DFT results

BaCaAg2Te2F2 (space group P4mm)
functional: DD-RSH-CAM
calculated lowest direct bandgap: 2.669 eV

GaB4P4Sb (space group Imm2)
functional: PET-OMAD-S (machine-learned potential)
elastic-constant Debye temperature T_D: 615.8 K

Zr3WN4 (space group Pmm2)
functional: rVV10
DOS near E_F (about ±0.2 eV): 0.396 states/eV per atom

Zn3CdTe4 (space group Pmm2)
functional: PET-OMat-S+D3(BJ) (machine-learned potential)
directionally averaged lattice thermal conductivity κ_L at 300 K: 6.534 W/mK
orientation-averaged phonon thermal conductivity at 300 K for isotopically pure material: 6.673 W/mK

AlVO4 (space group F-43m)
functional: r2SCAN
calculated lowest direct bandgap: 3.899 eV

Rh4TiZn3 (space group P4/mmm)
functional: vdW-DF
DOS near E_F (about ±0.2 eV): 0.366 states/eV per atom

AlTa3C2 (space group P63/mmc)
functional: r2SCAN
remark: without LO-TO splitting
highest-frequency Γ mode without LO–TO splitting: 699 cm^-1

Al2AuLiS4 (space group I-4)
functional: PET-MAD-S 1.6 (machine-learned potential)
minimum optical phonon frequency ω_min at the Γ point (imaginary modes negative): -28.89 cm^-1